Computed values

Ti$_{2}$RhPtGa$_{2}$ (P$\bar{6}$m2), +2.4% biaxial strain parallel to (0001) by DFT-r2SCAN → calculated E$_{g}$ 0.00 eV
TeF$_{6}$ (Im$\bar{3}$m), at 8 gigapascals by rVV10 → calculated E$_{g}$ 4.12 eV
GaAl$_{3}$N$_{2}$P$_{2}$ (P3m1) by optB88-vdW → calculated E$_{g}$ 0.00 eV
Li$_{3}$Zr$_{3}$PdPt$_{2}$Ga$_{3}$ (Imm2) by DD-PBE0 → calculated E$_{g}$ 1.35 eV
BaSr$_{3}$H$_{4}$N$_{4}$ (Imm2) by DD-RSH-CAM → calculated E$_{g}$ 3.24 eV
MgV2S4O2 (Cm) by HLE17 (remark: doubtful: the gap is so narrow that the bands may be crossed or inverted) → calculated E$_{g}$ 0.08 eV
Al3Au2Zn (P4/mmm) by DFT-PBEsol → calculated E$_{g}$ 0.00 eV
Na$_{3}$In$_{3}$SeS$_{5}$ (P31m), at 1.5 gigapascals by TASK → calculated E$_{g}$ 3.02 eV